Calculated properties

crystal; system; functional; quadrupole coupling eQVzz/h of ⁶⁹Ga [MHz]; net spin on the atom (in its Voronoi cell) [electrons]
GaN (gallium nitride); Fe(Ga)-Ge(Ga) associate, charge +1, spin 5/2, about Cs symmetry, nucleus: Ga with 4 N at 1.95 Å, 3.19 Å from the atom with the most spin; DD-PBE0 on HSE06 geometries; 2.58; 0.011